{"formula": "Mg-doped m-Hf0.5Zr0.5O2 (P21/c), 6.25 cat% Mg, with 3.12% compensating O vacancies", "case": "fully relaxed, single Hf15Zr15Mg2O62 SQS", "xc": "PBEsol", "remark": "not checked against measurements", "energy relative to the polar Pca21 phase [meV per formula unit]": -54.8}
{"formula": "Sr-doped tetragonal (P42/nmc) Hf0.5Zr0.5O2 with Sr on 3.12% of cation sites and compensating vacancies on 1.56% of O sites", "case": "fully relaxed, single Zr16Hf15SrO63 SQS", "xc": "PBEsol", "remark": "the same calculation in r2SCAN+rVV10 missed its lab check; the tetragonal cell is distorted, and is tetragonal only on average", "energy relative to the polar Pca21 phase [meV per formula unit]": 30.8}
{"formula": "P42/nmc tetragonal ZrO2:(Ga,F), Ga on 3.12% of cation sites, F on 1.56% of anion sites", "case": "fully relaxed, single Zr31GaO63F SQS", "xc": "HSE06 on r²SCAN+rVV10 geometries", "remark": "the same calculation in r2SCAN+rVV10 missed its lab check", "energy relative to the polar Pca21 phase [meV per formula unit]": 21.5}
{"formula": "Be-doped m-Hf0.5Zr0.5O2 (P21/c), 9.38 cat% Be, with 4.69% compensating O vacancies", "case": "fully relaxed, single Zr15Hf14Be3O61 SQS", "xc": "r²SCAN+rVV10", "remark": "not checked against measurements", "energy relative to the polar Pca21 phase [meV per formula unit]": -46.4}
{"formula": "non-polar orthorhombic (Pbcn) Hf0.5Zr0.5O2 with S on 3.12% of the anion sites", "case": "fully relaxed, single Hf16Zr16O62S2 SQS", "xc": "r²SCAN+rVV10", "remark": "not checked against measurements", "energy relative to the polar Pca21 phase [meV per formula unit]": 52.6}
{"formula": "Al,Ga-codoped t-Hf0.5Zr0.5O2 (P42/nmc) with 3.12% Al and 3.12% Ga on the cation sublattice and 1.56% of O sites vacant for charge compensation", "case": "fully relaxed, single Hf15Zr15AlGaO63 SQS", "xc": "r²SCAN", "remark": "the same calculation in r2SCAN+rVV10 missed its lab check", "energy relative to the polar Pca21 phase [meV per formula unit]": 12.0}
{"formula": "non-polar orthorhombic (Pbcn) ZrO2 with Sc on 12.5% of the cation sites and F on 6.25% of the anion sites", "case": "stress-free, one quasi-random Zr28Sc4O60F4 cell", "xc": "r²SCAN+rVV10", "remark": "not checked against measurements", "energy relative to the polar Pca21 phase [meV per formula unit]": 109.9}
{"formula": "tetragonal HfO2 (P42/nmc) doped with nitrogen on 3.12% of the anion sites, charge-balanced by oxygen vacancies on 1.56% of the O sites", "case": "σ = 0, Hf32O61N2 supercell", "xc": "HSE06 on r²SCAN+rVV10 geometries", "remark": "the same calculation in r2SCAN+rVV10 missed its lab check; the tetragonal cell is distorted, and is tetragonal only on average", "energy relative to the polar Pca21 phase [meV per formula unit]": 55.2}